Computed values

revTPSS run on L12 PtCu3 finished: lattice constant a = 3.662 Å; vs expt.: a = 3.68 Å (cP4)